Computed values

B4 Zn0.67Mg0.33O with 4.17% Se occupancy of the anion site (stress-free, one quasi-random Zn32Mg16O46Se2 cell) was studied in r2SCAN+rVV10 (remark: not checked against measurements), where its electromechanical coupling coefficient k_t² equals 13.4 %.

A Co atom (in C2CoNO3; bonded to N and 2 C, and to O of the surface) of the adsorbed product of the step Co(CO)3(NO) → Co(CO)2(NO)* + CO on hydroxylated α-cristobalite SiO2(101) (single silanols, 4.9 OH/nm²) (coverage 0.61 per nm²) was studied in PBEsol ΔSCF on r2SCAN+rVV10 geometries (remark: not checked against measurements; the product may have lower forms; less sure for a transition metal in a compound), where its ΔEb(Co 2p3/2) relative to the Co site with bonds to N and 3 C in an isolated Co(CO)3(NO) molecule equals -1.42 eV.

Within r2SCAN meta-GGA, Ru [Fm-3m] (under a constant hydrostatic tension of 2 GPa, in tension along [111], other stresses relaxed, stress and strain counted from the hydrostatic state) (remark: past the first instability in r2SCAN) is found to have a smallest Christoffel matrix eigenvalue ρv² over all directions at 5% tensile strain of 94.8 GPa, a smallest Christoffel matrix eigenvalue ρv² over all directions at 10% tensile strain of 59.5 GPa and a smallest Christoffel matrix eigenvalue ρv² over all directions at 15% tensile strain of 45.2 GPa.

A Zn atom (bonded to 4 O; 3.96 Å from the defect) at an O vacancy holding two H (charge +2; as one H on metal and a hydroxyl; the missing O was bonded to 1 Ga and 3 Zn; nearest metals Ga at 1.8 Å, Zn at 1.9 Å, Zn at 2.5 Å, Ga at 3.2 Å and Zn at 3.2 Å) in Ga-Zn-O in the amorphous phase (Ga:Zn at. ratio 1:5) was studied in r2SCAN meta-GGA (remark: such values missed their lab check; a learned potential made the glass), where its ⁶⁷Zn quadrupolar coupling constant C_Q equals 22.1 MHz and its quadrupolar asymmetry equals 0.70.